Computed values

We ran LDA (VWN) on FePt (space group No. 166) (remark: doubtful: it includes the strain energy of another functional's geometry) and found that its ΔE relative to the CsCl-type structure is -99.60 meV atom⁻¹.